Computed values

| compound | space group | system | theory | DOS near EF (about ±0.4 eV) [states/eV per atom] |
|---|---|---|---|---|
| CaV₂Ga₄ | I4/mmm | neutral antisite Ca on the Ga sublattice (Ca(Ga)), 28-atom supercell | HSE06 | 0.446 |